r²SCAN with HSE06 band edges run on HfZrO4 (hafnium zirconate) (space group No. 2), Si_{O} center, at the 2i position of the ordered alloy, a site surrounded by 1 Hf, 2 Zr and 1 O atoms at 2.20 Å on average finished: ZPL for capture of a valence-band hole (initial charge state 0) = 4.12 eV, relaxation energy E_rel (hole capture, initial charge 0) = 0.93 eV, mean phonon energy ħω for hole capture at q = 0 = 57 meV, lower limit on the Huang–Rhys factor for hole capture by a center of charge 0 = 16.3, classical activation barrier to radiationless hole capture at a centre of charge 0 = 2.74 eV, photoluminescence linewidth at 300 K for recombination of a valence-band hole with the defect in charge state 0 = 0.61 eV
DD-RSH-CAM run on α-AlF3 (space group R-3c), interstitial Na (remark: a lower state may be missing; this method missed its lab check on levels) finished: ZPL for capture of a valence-band hole (initial charge state 0) = 14.87 eV, relaxation energy E_rel (hole capture, initial charge 0) = 3.90 eV, mean phonon energy ħω for hole capture at q = 0 = 53 meV, lower limit on the Huang–Rhys factor for hole capture by a center of charge 0 = 73.9, classical activation barrier to radiationless hole capture at a centre of charge 0 = 7.72 eV, photoluminescence peak energy for radiative recombination of a valence-band hole with the defect in charge state 0 = 10.97 eV
HSE06 run on ZnInGaO4 (IGZO) (space group No. 160), Ag_{i} center (remark: a lower state may be missing; this method missed its lab check on levels) finished: zero-phonon transition energy for electron capture by the q = +2 defect = 2.41 eV, relaxation energy E_rel (electron capture, initial charge +2) = 0.98 eV, mean phonon energy ħω for electron capture at q = +2 = 59 meV, lower bound on the HR factor for electron capture at charge +2 = 16.7, configuration-coordinate crossing-point barrier for electron capture by the +2 charge state = 0.51 eV, emission peak energy for radiative electron capture in charge state +2 = 1.42 eV
r²SCAN with HSE06 band edges run on rutile tin(IV) oxide (space group No. 136), B_{O} center (remark: an unsure finite-size correction) finished: zero-phonon transition energy for electron capture by the q = +4 defect = 1.46 eV, relaxation energy E_rel (electron capture, initial charge +4) = 0.72 eV, mean phonon energy ħω for electron capture at q = +4 = 36 meV, lower bound on the HR factor for electron capture at charge +4 = 19.9, configuration-coordinate crossing-point barrier for electron capture by the +4 charge state = 0.20 eV, spectral width of the emission at T = 300 K (e⁻ capture, initial q = +4) = 0.49 eV
HSE06 run on rhombohedral YOF (space group R-3m), interstitial Ti (remark: a lower state may be missing; a charge may not be stable; this method missed its lab check on levels) finished: zero-phonon transition energy for electron capture by the q = +3 defect = 4.32 eV, relaxation energy E_rel (electron capture, initial charge +3) = 1.23 eV, mean phonon energy ħω for electron capture at q = +3 = 61 meV, lower bound on the HR factor for electron capture at charge +3 = 20.2, configuration-coordinate crossing-point barrier for electron capture by the +3 charge state = 1.95 eV, emission peak energy for radiative electron capture in charge state +3 = 3.09 eV
HSE06 run on cubic yttrium sesquioxide, Ir_{Y} center, Wyckoff 8a site, 6-fold coordinated by O, mean neighbour distance 2.28 Å finished: zero-phonon transition energy for electron capture by the q = +1 defect = 3.08 eV, relaxation energy E_rel (electron capture, initial charge +1) = 0.99 eV, mean phonon energy ħω for electron capture at q = +1 = 70 meV, lower bound on the HR factor for electron capture at charge +1 = 14.2, configuration-coordinate crossing-point barrier for electron capture by the +1 charge state = 1.09 eV, emission peak energy for radiative electron capture in charge state +1 = 2.08 eV
r²SCAN with HSE06 band edges run on β-trisilicon tetranitride, P_{Si} center (remark: an unsure finite-size correction; this method missed its lab check on levels) finished: ZPL for capture of a valence-band hole (initial charge state -3) = 4.82 eV, relaxation energy E_rel (hole capture, initial charge -3) = 1.26 eV, mean phonon energy ħω for hole capture at q = -3 = 72 meV, lower limit on the Huang–Rhys factor for hole capture by a center of charge -3 = 17.5, classical activation barrier to radiationless hole capture at a centre of charge -3 = 2.52 eV, photoluminescence linewidth at 300 K for recombination of a valence-band hole with the defect in charge state -3 = 0.75 eV
r²SCAN+rVV10 with HSE06 band edges run on As2Se3 (diarsenic triselenide) (space group No. 12), Ge_{As} center, 4i Wyckoff site, 6 Se neighbours, mean distance 2.68 Å (remark: a charge may not be stable; this method missed its lab check on levels) finished: zero-phonon transition energy for electron capture by the q = 0 defect = 0.56 eV, relaxation energy E_rel (electron capture, initial charge 0) = 0.20 eV, mean phonon energy ħω for electron capture at q = 0 = 20 meV, lower bound on the HR factor for electron capture at charge 0 = 9.8, configuration-coordinate crossing-point barrier for electron capture by the 0 charge state = 0.17 eV, spectral width of the emission at T = 300 K (e⁻ capture, initial q = 0) = 0.24 eV
r²SCAN with HSE06 band edges + a polaron self-interaction correction run on monoclinic zirconium(IV) oxide, Ta_{Zr} center (remark: this method missed its lab check on levels) finished: ZPL for capture of a valence-band hole (initial charge state 0) = 4.31 eV, relaxation energy E_rel (hole capture, initial charge 0) = 0.72 eV, mean phonon energy ħω for hole capture at q = 0 = 80 meV, lower limit on the Huang–Rhys factor for hole capture by a center of charge 0 = 9.0, classical activation barrier to radiationless hole capture at a centre of charge 0 = 4.47 eV, photoluminescence linewidth at 300 K for recombination of a valence-band hole with the defect in charge state 0 = 0.59 eV
HSE06 run on HfO2 (space group Pca21), Mo on Hf's site finished: zero-phonon transition energy for electron capture by the q = +1 defect = 3.53 eV, relaxation energy E_rel (electron capture, initial charge +1) = 1.05 eV, mean phonon energy ħω for electron capture at q = +1 = 81 meV, lower bound on the HR factor for electron capture at charge +1 = 13.0, configuration-coordinate crossing-point barrier for electron capture by the +1 charge state = 1.45 eV, emission peak energy for radiative electron capture in charge state +1 = 2.47 eV
r²SCAN with HSE06 band edges run on orthorhombic tritantalum pentanitride, Mo_{i} center (remark: a lower state may be missing) finished: ZPL for capture of a valence-band hole (initial charge state +2) = 1.40 eV, relaxation energy E_rel (hole capture, initial charge +2) = 0.36 eV, mean phonon energy ħω for hole capture at q = +2 = 55 meV, lower limit on the Huang–Rhys factor for hole capture by a center of charge +2 = 6.5, classical activation barrier to radiationless hole capture at a centre of charge +2 = 0.77 eV, photoluminescence linewidth at 300 K for recombination of a valence-band hole with the defect in charge state +2 = 0.37 eV
r²SCAN with HSE06 band edges run on 3C-SiC (space group F-43m), Mn on Si's site (remark: this method missed its lab check on levels) finished: ZPL for capture of a valence-band hole (initial charge state 0) = 1.54 eV, relaxation energy E_rel (hole capture, initial charge 0) = 0.32 eV, mean phonon energy ħω for hole capture at q = 0 = 79 meV, lower limit on the Huang–Rhys factor for hole capture by a center of charge 0 = 4.0, classical activation barrier to radiationless hole capture at a centre of charge 0 = 1.19 eV, photoluminescence linewidth at 300 K for recombination of a valence-band hole with the defect in charge state 0 = 0.39 eV
DD-RSH-CAM run on fluorite calcium difluoride, O_{F} center (remark: this method missed its lab check on levels) finished: ZPL for capture of a valence-band hole (initial charge state -1) = 7.48 eV, relaxation energy E_rel (hole capture, initial charge -1) = 2.03 eV, mean phonon energy ħω for hole capture at q = -1 = 45 meV, lower limit on the Huang–Rhys factor for hole capture by a center of charge -1 = 44.7, classical activation barrier to radiationless hole capture at a centre of charge -1 = 3.65 eV, photoluminescence peak energy for radiative recombination of a valence-band hole with the defect in charge state -1 = 5.45 eV
DD-RSH-CAM run on zinc blende GeSi, Co_{Si} center (remark: may be too deep; this method missed its lab check on levels) finished: zero-phonon transition energy for electron capture by the q = 0 defect = 0.68 eV
HSE06 run on corundum (aluminum(III) oxide), Fe_{Al} center (remark: this method missed its lab check on levels) finished: ZPL for capture of a valence-band hole (initial charge state -1) = 4.22 eV, relaxation energy E_rel (hole capture, initial charge -1) = 1.10 eV, mean phonon energy ħω for hole capture at q = -1 = 90 meV, lower limit on the Huang–Rhys factor for hole capture by a center of charge -1 = 12.3, classical activation barrier to radiationless hole capture at a centre of charge -1 = 2.21 eV, photoluminescence peak energy for radiative recombination of a valence-band hole with the defect in charge state -1 = 3.12 eV
HSE06 run on InAl7N8 (space group No. 8), Co_{In} center, alloy with an ordered atomic arrangement (remark: this method missed its lab check on levels) finished: zero-phonon transition energy for electron capture by the q = 0 defect = 2.47 eV, relaxation energy E_rel (electron capture, initial charge 0) = 0.63 eV, mean phonon energy ħω for electron capture at q = 0 = 89 meV, lower bound on the HR factor for electron capture at charge 0 = 7.0, configuration-coordinate crossing-point barrier for electron capture by the 0 charge state = 1.35 eV, emission peak energy for radiative electron capture in charge state 0 = 1.84 eV
r²SCAN with HSE06 band edges run on rutile titanium(IV) oxide (space group No. 136), Ru_{Ti} center finished: ZPL for capture of a valence-band hole (initial charge state 0) = 1.74 eV, relaxation energy E_rel (hole capture, initial charge 0) = 0.82 eV, mean phonon energy ħω for hole capture at q = 0 = 73 meV, lower limit on the Huang–Rhys factor for hole capture by a center of charge 0 = 11.2, classical activation barrier to radiationless hole capture at a centre of charge 0 = 0.26 eV, photoluminescence linewidth at 300 K for recombination of a valence-band hole with the defect in charge state 0 = 0.61 eV
DD-RSH-CAM run on h-BN (space group P63/mmc), Si on N's site (remark: this method missed its lab check on levels) finished: zero-phonon transition energy for electron capture by the q = 0 defect = 3.03 eV, relaxation energy E_rel (electron capture, initial charge 0) = 0.66 eV, mean phonon energy ħω for electron capture at q = 0 = 101 meV, lower bound on the HR factor for electron capture at charge 0 = 6.5, configuration-coordinate crossing-point barrier for electron capture by the 0 charge state = 2.13 eV, emission peak energy for radiative electron capture in charge state 0 = 2.37 eV
r²SCAN with HSE06 band edges run on sinoite (disilicon dinitride oxide), Co_{i} center (remark: a lower state may be missing; a charge may not be stable) finished: ZPL for capture of a valence-band hole (initial charge state 0) = 4.43 eV, relaxation energy E_rel (hole capture, initial charge 0) = 2.02 eV, mean phonon energy ħω for hole capture at q = 0 = 56 meV, lower limit on the Huang–Rhys factor for hole capture by a center of charge 0 = 36.3, classical activation barrier to radiationless hole capture at a centre of charge 0 = 0.72 eV, photoluminescence linewidth at 300 K for recombination of a valence-band hole with the defect in charge state 0 = 0.89 eV
r²SCAN with HSE06 band edges run on rhombohedral barium metatitanate (space group No. 160), Ga_{Ba} center (remark: this method missed its lab check on levels) finished: ZPL for capture of a valence-band hole (initial charge state -1) = 2.70 eV, relaxation energy E_rel (hole capture, initial charge -1) = 1.74 eV, mean phonon energy ħω for hole capture at q = -1 = 26 meV, lower limit on the Huang–Rhys factor for hole capture by a center of charge -1 = 67.0, classical activation barrier to radiationless hole capture at a centre of charge -1 = 0.13 eV, photoluminescence linewidth at 300 K for recombination of a valence-band hole with the defect in charge state -1 = 0.73 eV
HSE06 run on B-ditantalum pentoxide, Pt_{Ta} center finished: zero-phonon transition energy for electron capture by the q = 0 defect = 3.32 eV, relaxation energy E_rel (electron capture, initial charge 0) = 1.34 eV, mean phonon energy ħω for electron capture at q = 0 = 57 meV, lower bound on the HR factor for electron capture at charge 0 = 23.6, configuration-coordinate crossing-point barrier for electron capture by the 0 charge state = 0.73 eV, emission peak energy for radiative electron capture in charge state 0 = 1.98 eV
DD-RSH-CAM run on wurtzite cadmium(II) selenide (space group No. 186), Cr_{Cd} center (remark: this method missed its lab check on levels) finished: zero-phonon transition energy for electron capture by the q = +1 defect = 1.88 eV, relaxation energy E_rel (electron capture, initial charge +1) = 0.43 eV, mean phonon energy ħω for electron capture at q = +1 = 23 meV, lower bound on the HR factor for electron capture at charge +1 = 18.8, configuration-coordinate crossing-point barrier for electron capture by the +1 charge state = 1.23 eV, emission peak energy for radiative electron capture in charge state +1 = 1.45 eV
HSE06 run on ferroelectric lithium metaniobate, Cr_{Li} center (remark: this method missed its lab check on levels) finished: zero-phonon transition energy for electron capture by the q = +3 defect = 3.77 eV, relaxation energy E_rel (electron capture, initial charge +3) = 1.14 eV, mean phonon energy ħω for electron capture at q = +3 = 78 meV, lower bound on the HR factor for electron capture at charge +3 = 14.6, configuration-coordinate crossing-point barrier for electron capture by the +3 charge state = 1.51 eV, emission peak energy for radiative electron capture in charge state +3 = 2.63 eV
r²SCAN with HSE06 band edges + a polaron self-interaction correction run on B-diniobium pentoxide (space group No. 15), Al_{i} center (remark: a lower state may be missing) finished: ZPL for capture of a valence-band hole (initial charge state +2) = 3.45 eV, relaxation energy E_rel (hole capture, initial charge +2) = 0.77 eV, mean phonon energy ħω for hole capture at q = +2 = 84 meV, lower limit on the Huang–Rhys factor for hole capture by a center of charge +2 = 9.2, classical activation barrier to radiationless hole capture at a centre of charge +2 = 2.34 eV, photoluminescence linewidth at 300 K for recombination of a valence-band hole with the defect in charge state +2 = 0.62 eV
HSE06 run on Ge4Se3S (space group No. 2), Al_{Ge} center, ordered alloy, Wyckoff position 2i with 1 S and 2 Se neighbors at an average distance of 2.53 Å (remark: a charge may not be stable; not checked against measurements) finished: zero-phonon transition energy for electron capture by the q = 0 defect = 0.75 eV, relaxation energy E_rel (electron capture, initial charge 0) = 0.48 eV, mean phonon energy ħω for electron capture at q = 0 = 21 meV, lower bound on the HR factor for electron capture at charge 0 = 22.7, configuration-coordinate crossing-point barrier for electron capture by the 0 charge state = 0.04 eV
r²SCAN with HSE06 band edges run on AlAs (aluminium arsenide), Ti_{i} center (remark: a lower state may be missing) finished: zero-phonon transition energy for electron capture by the q = +2 defect = 1.44 eV, relaxation energy E_rel (electron capture, initial charge +2) = 0.14 eV, mean phonon energy ħω for electron capture at q = +2 = 41 meV, lower bound on the HR factor for electron capture at charge +2 = 3.5, configuration-coordinate crossing-point barrier for electron capture by the +2 charge state = 2.91 eV, spectral width of the emission at T = 300 K (e⁻ capture, initial q = +2) = 0.22 eV
HSE06 run on monoclinic gallium sesquioxide, Ni_{Ga} center, 4i Wyckoff site, 6 O neighbours, mean distance 2.00 Å (remark: this method missed its lab check on levels) finished: zero-phonon transition energy for electron capture by the q = 0 defect = 2.45 eV, relaxation energy E_rel (electron capture, initial charge 0) = 1.12 eV, mean phonon energy ħω for electron capture at q = 0 = 77 meV, lower bound on the HR factor for electron capture at charge 0 = 14.5, configuration-coordinate crossing-point barrier for electron capture by the 0 charge state = 0.40 eV, emission peak energy for radiative electron capture in charge state 0 = 1.33 eV
DD-RSH-CAM run on Si2CN4 (silicon carbodiimide nitride) (space group No. 41), O_{N} center, at the 8b Wyckoff position with 1 C nearest neighbours, average distance 1.21 Å (remark: this method missed its lab check on levels) finished: ZPL for capture of a valence-band hole (initial charge state 0) = 3.88 eV, relaxation energy E_rel (hole capture, initial charge 0) = 2.75 eV, mean phonon energy ħω for hole capture at q = 0 = 106 meV, lower limit on the Huang–Rhys factor for hole capture by a center of charge 0 = 26.0, classical activation barrier to radiationless hole capture at a centre of charge 0 = 0.12 eV
r²SCAN+rVV10 with HSE06 band edges run on 2H-moly disulfide, As_{i} center (remark: a lower state may be missing) finished: ZPL for capture of a valence-band hole (initial charge state 0) = 0.82 eV, relaxation energy E_rel (hole capture, initial charge 0) = 0.08 eV, mean phonon energy ħω for hole capture at q = 0 = 25 meV, lower limit on the Huang–Rhys factor for hole capture by a center of charge 0 = 3.3, classical activation barrier to radiationless hole capture at a centre of charge 0 = 1.71 eV, photoluminescence linewidth at 300 K for recombination of a valence-band hole with the defect in charge state 0 = 0.16 eV
HSE06 run on YAl3N4 (space group No. 8), Mo_{Al} center, ordered-alloy cell, site 2a, N coordination number 4, mean interatomic distance to these N atoms 1.95 Å finished: ZPL for capture of a valence-band hole (initial charge state +1) = 2.06 eV, relaxation energy E_rel (hole capture, initial charge +1) = 1.23 eV, mean phonon energy ħω for hole capture at q = +1 = 58 meV, classical activation barrier to radiationless hole capture at a centre of charge +1 = 0.14 eV, photoluminescence peak energy for radiative recombination of a valence-band hole with the defect in charge state +1 = 0.83 eV, photoluminescence linewidth at 300 K for recombination of a valence-band hole with the defect in charge state +1 = 0.70 eV
r²SCAN with HSE06 band edges run on Al7BN8 (space group No. 8), Ru_{B} center, alloy with an ordered atomic arrangement finished: zero-phonon transition energy for electron capture by the q = +1 defect = 2.66 eV, relaxation energy E_rel (electron capture, initial charge +1) = 0.74 eV, mean phonon energy ħω for electron capture at q = +1 = 87 meV, lower bound on the HR factor for electron capture at charge +1 = 8.5, configuration-coordinate crossing-point barrier for electron capture by the +1 charge state = 1.25 eV, spectral width of the emission at T = 300 K (e⁻ capture, initial q = +1) = 0.62 eV
r²SCAN+rVV10 with HSE06 band edges run on 2H-tungsten(IV) sulfide (space group No. 194), Na_{W} center finished: ZPL for capture of a valence-band hole (initial charge state -2) = 1.00 eV, relaxation energy E_rel (hole capture, initial charge -2) = 0.05 eV, photoluminescence linewidth at 300 K for recombination of a valence-band hole with the defect in charge state -2 = 0.12 eV